α-cristobalite SiO2(101) with 4.9 single silanols per nm², band of the antisymmetric C-H stretch of CH3 bonded to N (the higher in wavenumber of 2 such; 9 modes per cell) at the reacting site after the step Zn-O-H* + Hf(NMe2)4 → Zn-O-Hf(NMe2)3* + HNMe2 (earlier: ZnMe2 binds at O-H and loses Me as CH4, then H2O replaces the grafted group's Me with OH, releasing CH4), 1.6 nm² cell by DFT (PBEsol) (remark: the product may have lower forms) => bond length averaged over the stretching bonds 1.107 Å